With r2SCAN on HSE06 geometries, we obtain for substitutional W on the Hf site next to interstitial O (W_Hf–O_i) in baddeleyite-type hafnium dioxide (charge +1, spin 1/2, about C1 symmetry, nucleus: Hf with 8 O at 2.05 to 2.36 Å, 2.11 Å from the atom with the most spin) (remark: this charge is never the stable one; the isotropic part lacks core polarization) a Hf-177 isotropic HFCC of -25.4 MHz and an axial part (A∥ − A_iso)/2 of the ¹⁷⁷Hf hyperfine tensor of -0.61 MHz.